First-principles data

rhenium (Re) in P6_3/mmc, #194, free-standing 0.63 nm thick (10-11) film, 6 atomic planes, both surfaces ending in Re 0.35 Å above the adjacent plane as cut | RPBE on rescaled r2SCAN geometries (remark: this method missed its lab check on elements' work functions) | work function Φ: 4.81 eV
niobium monophosphide (NbP) in I4_1md, #109, free-standing 1.71 nm diameter [100] nanowire, 48-atom Nb24P24 repeat unit | PBEsol on rescaled r2SCAN geometries (remark: this method missed its lab check on elements' work functions) | work function Φ: 4.19 eV
CHC* on Al/Cu-terminated θ-CuAl2(101), cell cross-section 1.41 nm^2 | rev-vdW-DF2 (remark: the surface itself rearranges; lies above a mixture of thinner and denser layers in rev-vdW-DF2) | WF at 7.1 per nm²: 3.83 eV | Δq_Bader per adsorbate (mean, negative for electron gain) at 7.1 nm⁻²: -2.03 e | WF at 9.9 per nm²: 3.39 eV | Δq_Bader per adsorbate (mean, negative for electron gain) at 9.9 nm⁻²: -1.61 e
initially bare Au(100), after adsorbing 5.9 H per nm², 1.34 nm² cell | r2SCAN+rVV10 (remark: this method missed its lab check on level shifts) | WF: 5.18 eV | ΔΦ relative to the unmodified surface: 0.06 eV
Mo3Al in Pm-3n, free-standing 1.18 nm thick (100) film, 9 atomic layers, both faces Al/Mo-terminated | PBEsol on rescaled r2SCAN geometries (remark: this method missed its lab check on elements' work functions) | work function Φ: 4.72 eV
clean Ag(100) surface after uptake of 24.1 F atoms/nm², 1.33 nm^2 surface supercell | r2SCAN+rVV10 (remark: a rebuilt layer, which a real surface needn't reach; this method missed its lab check on level shifts) | WF: 5.30 eV | ΔΦ relative to the unmodified surface: 1.02 eV
atomic F adlayer on Al/Ru-terminated RuAl(110), cell cross-section 1.01 nm^2 | rev-vdW-DF2 | WF at 7.9 per nm²: 5.33 eV | Δq_Bader per adsorbate (mean, negative for electron gain) at 7.9 nm⁻²: -0.90 e | WF at 9.9 per nm²: 5.81 eV | Δq_Bader per adsorbate (mean, negative for electron gain) at 9.9 nm⁻²: -0.85 e
surface formed by adsorbing 3.5 O per nm² on clean NiSi(010) (Miller indices in the Pnma cell whose shortest axis is b), 1.13 nm^2 surface supercell | rev-vdW-DF2//r2SCAN+rVV10 (remark: a rebuilt layer, which a real surface needn't reach; the starting surface has a lower form) | WF: 5.28 eV | ΔΦ relative to the unmodified surface: 0.41 eV